DFT-PBE run on ordered ReO3-type FeZrF6, cell parameters taken from MnZrF6 finished: DOS within ~0.2 eV of E_F = 0.843 states/eV per atom, spin polarization near the Fermi level = -100 %, largest local spin magnetic moment μ_spin = 3.607 Bohr magnetons
optB88-vdW run on HfMoS4 in C2/m finished: DOS within ~0.2 eV of E_F = 0.604 states/eV per atom